HSE06+D3(BJ) run on SiP [P-3m1], neutral Si vacancy, 36-atom cell, P-rich (remark: doubtful: it includes the strain energy of another functional's geometry) finished: E_form = 3.10 eV
r2SCAN run on SnSi6 [C2/m], neutral vacant Si site (Va_Si) (site 2 of 6), 42-atom host supercell, Si-rich regime (remark: doubtful) finished: E_form = 3.64 eV
r2SCAN run on WMoAl10 [P312], neutral Al vacancy (site 2 of 5), 36-atom cell, from the pure elements finished: E_form = 2.10 eV
PET-OMat-S (machine-learned potential) run on Sc3RuCo2Ga3 [P31m], neutral Ru antisite on the Ga site (Ru_Ga), 27-atom supercell, referenced to the pure elements finished: E_form = 1.26 eV
SevenNet-0 (machine-learned potential) run on ordered Mg0.5Zn0.5Sc [P4/mmm], neutral Sc antisite on the Zn site (Sc_Zn), 32-atom supercell, referenced to the pure elements finished: E_form = 0.97 eV
r2SCAN+D3(BJ)-ATM run on ordered Cd0.6Zn0.4S0.2Se0.8 [Cm], neutral Se self-interstitial (Se_i), 30-atom supercell, referenced to the pure elements finished: E_form = 1.68 eV
LAK run on PbSn3Se4 [Cmmm], neutral O at an interstitial site (O_i), 32-atom supercell, referenced to the pure elements (remark: doubtful: it includes the strain energy of another functional's geometry) finished: E_form = -1.24 eV
PBEsol run on Ba3Ti2MnO9 [P-3m1], neutral Mn antisite on the Ti site (Mn_Ti), 45-atom supercell, referenced to the pure elements (remark: doubtful: the cells may differ in a second way, such as a distortion that only some of them made, so their differences needn't come from the stated change) finished: E_form = 4.86 eV
PBEsol run on KTaN2 [I-42d], neutral vacant Ta site (Va_Ta), 32-atom supercell, referenced to the pure elements finished: E_form = 13.83 eV
PBEsol run on InGa6AsSb6 [P1], neutral As self-interstitial (As_i), 42-atom supercell, referenced to the pure elements finished: E_form = 1.75 eV
SevenNet-l3i5 (machine-learned potential) run on YCo3Cu2 [P6/mmm], neutral Cu vacancy, 36-atom cell, from the pure elements finished: E_form = 1.02 eV
PBEsol run on MnBi2Se4 [I41/amd], neutral Se-on-Bi antisite, 28-atom cell, from the pure elements finished: E_form = 2.00 eV